{"formula": "monoclinic Cd4Se3Te", "sg": "Pm, monoclinic", "case": "neutral Se vacancy (V_Se) (site 3 of 3), 32-atom cell", "xc": "CAM-B3LYP+SOC", "calculated largest energy gap near the Fermi level [eV]": 3.934, "calculated gap between the highest occupied and lowest unoccupied levels [eV]": 3.934}
{"formula": "orthorhombic PdCu2Se4", "sg": "Imma, orthorhombic", "case": "neutral Cu-on-Se antisite (Cu_Se) (next to 2 Cu and 2 Pd), 28-atom cell", "xc": "r²SCAN+D3(BJ)-ATM", "mean density of states in a window of roughly ±0.4 eV centred on EF [states/eV per atom]": 0.584}
{"formula": "Y3AlC", "sg": "Pm-3m", "case": "Hg substituting for Al, 1 in 8", "xc": "HSE06 hybrid DFT", "remark": "doubtful: the moment doesn't fit the electron count, so bands are partly filled on this k-mesh", "calculated gap between the highest occupied and lowest unoccupied levels [eV]": 0.000, "net μ_spin per cell [μ_B]": 0.750, "highest spin magnetic moment among all atomic sites [μ_B]": 0.113}
{"formula": "pyrite-type MgSe2", "sg": "Pa-3, cubic", "case": "Br dopant on a Se site (Br_Se), 1 in 16", "xc": "DFT-LDA", "remark": "doubtful: it includes the strain energy of another functional's geometry", "substitution energy [eV]": -0.37}